{"formula": "Ga-doped Σ3 (112)[1-10] symmetric tilt grain boundary of fcc Al", "case": "1 solute atom per 0.78 nm²", "xc": "r2SCAN meta-GGA", "remark": "this method missed its lab check", "segregation energy at the most stable site, relative to a substitutional site in bulk Al (negative = favorable segregation) [eV]": -0.18}